Computed values

compound & space group & case & theory & remark & result \\
\hline
monoclinic Fr₂Tl₃I₅ & C2/m, monoclinic & (010)-oriented surface, d_slab = 10.1 Å & HSE06 hybrid DFT & - & theoretical smallest direct gap 3.699 eV \\
hexagonal Sc₃PdAl₃Si₂ & P6̄2m, hexagonal & (101̄0)-oriented surface, d_slab = 17.1 Å & r2SCAN meta-GGA & - & density of states within about 0.2 eV of the Fermi level 0.357 states/eV per atom \\
trigonal Ba₈CaSe₃Te₆ & P31m, trigonal & - & HSE06 hybrid DFT & - & theoretical band gap 2.4 eV \\
tetragonal Y₂IrPd₃Ga₄ & P4̄m2, tetragonal & neutral Pd vacancy (4-fold site), supercell of 30 atoms & DFT (PBEsol) & - & density of states within about 0.4 eV of the Fermi level 0.567 states/eV per atom \\
hexagonal HfNb₄C₃ & P6₃/mmc, hexagonal & N substitutional on C (site 2 of 2), 16.7% N substitution & BEEF-vdW & - & density of states within about 0.4 eV of the Fermi level 0.618 states/eV per atom \\
Mo3N2 & R-3c & (10-11) surface, 4.2 Å film & HSE03 & doubtful: it includes the strain energy of another functional's geometry & surface energy 2.1 J/m2 \\
orthorhombic Ag₂SnSeTe₂ & Cmc2₁, orthorhombic & - & N12 & doubtful: the gap is so narrow that the bands may be crossed or inverted & theoretical smallest direct gap 0.075 eV \\
orthorhombic CuTiZrS₄ & Imma, orthorhombic & neutral Ti vacancy, vs. pure elements, 28 atoms/cell & MACE-MPA-0 (machine-learned potential) & - & formation energy 3.8 eV \\